Calculations on an O atom (bonded to 3 In and 1 Zn; 3.77 Å from the defect) at an O vacancy holding two H (charge +2; as one H on metal and a hydroxyl; the missing O was bonded to 2 In and 1 Ga; nearest metals Ga at 1.8 Å, In at 2.2 Å, In at 2.4 Å, Ga at 3.4 Å and Zn at 3.5 Å) in amorphous In-Ga-Zn oxide (In:Ga:Zn = 3:1:2) with r2SCAN meta-GGA (remark: such values missed their lab check; a learned potential made the glass; the sign means little, as η is near 1) yield a ¹⁷O quadrupolar coupling constant C_Q of -2.97 MHz and an EFG asymmetry parameter η of 0.96.
Calculations on bis(1-dimethylamino-2-methyl-2-propoxo)tin adsorbed on hydroxylated α-Al2O3(0001), with 15.3 bridging OH per nm² (molecularly adsorbed at 0.73 per nm²) with RPBE-D3//r2SCAN+rVV10 (remark: not checked against measurements; partly dissociated, with a bond stretched by over 18%) yield an adsorption energy E_ads (negative = exothermic) of -1.48 eV.
With rev-vdW-DF2, we obtain for the reaction IrCp(CO)2* + H* → Ir(CO)2* + CpH* on Al/Ir-terminated IrAl(110) (remark: this method missed its lab check; a much lower path may exist; DFT didn't follow the whole path) an Ea relative to separately adsorbed reactants of 1.85 eV.
With rev-vdW-DF2, we obtain for the band of the symmetric N-H stretch of NH2 bonded to Si (2 modes per cell) at the reacting site after the step N-H* + Hf(NMe2)4 → N-Hf(NMe2)3* + HNMe2 on β-Si3N4(0001) with 6.0 NH2 and 6.0 NH per nm² (1.5 nm² cell) (remark: the product may have lower forms) an average length of the stretching bonds of 1.022 angstrom.
Calculations on SiH3 overlayer on Rh(211) (surface cell area 1.07 nm²) with rev-vdW-DF2 (remark: at best metastable in rev-vdW-DF2) yield an integral formation energy per adsorbate at 0.9 nm⁻², SiH4(g)/H2(g) references of -2.49 eV.
With RPBE-D3//r2SCAN+rVV10, we obtain for an adsorbed N atom on Ge(100)-2×1 with each dimer capped by one OH and one H and all OH groups along one side of the row (coverage 0.78 per nm², reacted: NH (with H from the surface, on Ge)) (remark: not checked against measurements; other products may be lower) a reactive adsorption energy relative to the gas-phase molecule (negative = exothermic) of -3.94 eV.
Calculations on gaseous BaF⁻ (singlet, anion of: barium monofluoride) with ωB97X-D3(BJ) yield a Ba–F separation of 2.228 angstrom.
Calculations on the point defect C_O in tetragonal perovskite PbTiO3 (2c site, 2 Ti neighbors, mean distance 1.97 Å, chemical potentials giving the lowest formation energy: Δμ(C) = 0 eV, Δμ(O) = -2.69 eV (elemental references)) with r2SCAN with HSE06 band edges (remark: not checked against measurements) yield a ΔEf(q = -2) with the Fermi energy at the VBM of 8.19 eV.
Calculations on the reaction Ru(cyclo[CCHCHCHCHCH])(chd)* → Ru(chd)* + cyclo[CCHCHCHCHCH]* on Ru(0001) (chd: 1,3-cyclohexadiene) with r2SCAN+rVV10//rev-vdW-DF2 (remark: this method puts whole depositions too far uphill) yield a reaction energy relative to isolated adsorbed species, without coadsorbate interactions of 0.13 eV.
Calculations on H at an interstitial site in amorphous In-Ga-Zn oxide (In:Ga:Zn = 5:1:6 at. ratio) (realization no. 3 of the 162-atom cell, electron chemical potential at the CBM, atomic reference ½H2) with HISS (remark: a learned potential made the glass; the activation energy is too high, to judge by measurements; the highest saddle's energy is only estimated) yield a formation plus migration energy for long-range diffusion, from the lowest-energy site, charge state +1 of 0.16 eV.
Calculations on gaseous AsO2 (name: arsenic dioxide) with r2SCAN-D4//ωB97X-D3(BJ) (remark: not checked against measurements) yield a vertical IP of 11.34 eV, an adiabatic IE of 10.86 eV, a vertical electron affinity EA_v of 3.03 eV, an adiabatic electron affinity Eea of 3.28 eV and a negative-ion vertical detachment energy of 3.38 eV.
Calculations on polar orthorhombic ZrO2 whose cation sites are 12.5% Al and 6.25% Ge, with 3.12% of the O sites vacant to compensate (σ = 0, Zr26Al4Ge2O62 SQS (one configuration), monodomain, direction 1 = longest axis, direction 3 = +P defined from the fluorite structure) with r2SCAN+rVV10 (remark: the polar phase is strongly distorted) yield an electronic (clamped-ion) part of the piezoelectric coefficient e33 of 0.38 C/m², an ionic contribution to the piezoelectric coefficient e33 of -1.91 C/m² and a clamped-ion elastic modulus C33 of 414 GPa.
With B2GP-PLYP-D3(BJ)//ωB97X-D3(BJ), we obtain for the gas-phase ion-pair formation e⁻ + GaBr3(NCMe) → GaBr3⁻ + MeCN⁺ + e⁻ (NCMe: acetonitrile) (remark: not checked against measurements) a minimum energy thermochemically required for the reaction at 0 K of 10.97 eV.
Calculations on an O atom (bonded to 2 In and 1 Zn; 3.61 Å from the defect) at interstitial H (charge +1; as a hydroxyl; nearest metals Ga at 2.4 Å, In at 2.5 Å, Ga at 2.5 Å, Zn at 2.6 Å and Ga at 2.9 Å) in amorphous In-Ga-Zn oxide (In:Ga:Zn = 2:2:1) with LAK on r2SCAN geometries (remark: such values missed their lab check; a learned potential made the glass) yield a ¹⁷O quadrupolar coupling constant C_Q of 5.77 MHz.
With r2SCAN meta-GGA, we obtain for amorphous Sn-Zn oxide (Sn:Zn = 1:1) (remark: a learned potential made the glass; not checked against measurements) a fraction of 5-fold coordinated Sn atoms of 23 %, a fraction of 6-fold coordinated Sn atoms of 75 % and a fraction of 7-fold coordinated Sn atoms of 2 %.
Calculations on the band of the Ge-H stretch of GeH3 bonded to Si (mixed with the Si-H stretch of SiH bonded to three Si; one mode per cell) at the reacting site before the step GeH3* → GeH* + H2(g) (at two bonded surface atoms (Si-GeH3 and Si-H)) on Si(110) with adsorbed H covering the rest of the surface (cell area 1.3 nm²) with rev-vdW-DF2 yield an average length of the stretching bonds of 1.536 angstrom.
Calculations on t-phase ZrO2 (space group P42/nmc) with 6.25 cation% Ti (film constrained in plane to the (001) net of the polar phase, biaxially strained by -2%, own lowest-energy orientation, alloy modeled by one Zr30Ti2O64 SQS) with DFT-LDA (remark: not checked against measurements) yield a pseudocubic short-axis length of 4.895 angstrom, a bpc (apc ≤ bpc ≤ cpc) of 5.097 angstrom and a long-axis lattice parameter of the pseudocubic cell of 5.143 angstrom.
Calculations on the removal of one surface atom as ZnF2(g) on initially bare wurtzite ZnO(10-10) with 0.7 O/nm² each replaced by 2 F (1.34 nm² surface cell) with RPBE//r2SCAN+rVV10 (remark: not checked against measurements; an upper bound) yield a removal energy at the easiest site found, with any ligands taken from the surface of 2.47 eV.
Calculations on hexagonal BaZnGe [P63/mmc, #194] (after r2SCAN structural relaxation) with DFT (PBEsol) yield a resistivity–mean free path product for transport along a, constant-λ approximation of 41.9 ×10⁻¹⁶ Ω m², a ρλ along the c axis at constant λ of 107 ×10⁻¹⁶ Ω m² and a constant-mean-free-path ρλ (harmonic mean over the three principal axes) of 52.6 ×10⁻¹⁶ Ω m².
Calculations on the perovskite compound LaScO3 ((001) film, -1% epitaxial strain, P21/m structure, pseudocubic cell with a ≤ b) with PBEsol on r2SCAN+rVV10 geometries (remark: not checked against measurements) yield a mean Born effective charge Z*aa of O of -2.80 e, a mean Born charge of oxygen in the b direction of -2.68 e and a ⟨Z*cc⟩ of O of -2.78 e.
Calculations on the V_O–V_Ga complex in monoclinic InGaZnO4 [P2/m, #10] (row-ordered Ga/Zn, q = 0, S = 1/2, O site coordinated by 2 Ga and 2 Zn (mean distance 1.99 Å), approximately C1 symmetry) with PBEsol on HSE06 geometries yield an integrated spin density summed over all Ga sites of -0.01 electrons, an integrated spin density summed over all In sites of 0.00 electrons, an integrated spin density summed over all O sites of 0.92 electrons and an integrated spin density summed over all Zn sites of 0.09 electrons.
With r2SCAN-D4//ωB97X-D3(BJ), we obtain for F⁺ fragment ion production via e⁻ + BHF → BH + F⁺ + 2e⁻ in the gas phase (remark: not checked against measurements) a minimum energy thermochemically required for the reaction at 0 K of 24.33 eV.
With RPBE on r2SCAN+rVV10 geometries, we obtain for a single In atom on free-standing graphene with a divacancy, 4 rim atoms replaced by N and O in turn (remark: not checked against measurements) an out-of-plane migration barrier through the layer from the landing site of 2.10 eV.
Calculations on atomic hydrogen incorporated interstitially just below the Si-terminated (111) facet of C54 TiSi2 (axes a < b < c, 1.5 H atoms/nm², most stable site up to 2.15 Å deep) with rev-vdW-DF2 (remark: the clean surface is partly reconstructed) yield a height of H relative to the top atomic plane of the clean surface of -1.46 angstrom, a shortest H–Si distance of 1.77 angstrom, a shortest H–Ti distance of 1.83 angstrom and a Bader net atomic charge Q(H) of -0.63 e.